Computed values

With PBEsol+SOC, we obtain for half-Heusler YNiSb a calculated band gap of 0.3 eV.
With HSE06+D3(BJ), we obtain for CCl2F2 (space group #43) (under 1.5 GPa) a calculated band gap of 7.4 eV.
Calculations on Sr4SSe3 (space group #123) with HLE16 yield a calculated minimum direct band gap of 3.560 eV.
Calculations on Ti3SiGe4 (space group #38) (fixed Sn3SiGe4 cell) with r²SCAN (remark: without LO-TO splitting) yield a highest Γ-point phonon frequency of 326 1/cm.